First-principles data

TaPd₇ (I4/mmm)
functional: DFT (r2SCAN)
C_abs/V of a small sphere in water (400–700 nm): 12 μm²/μm³
C_abs/V of a small sphere in water (700–1350 nm): 2.7 μm²/μm³